Simulation summary

When TlMoAs2O8 in P-1, triclinic is calculated with r2SCAN+U, the Mo local moment is 0.55 Bohr magnetons.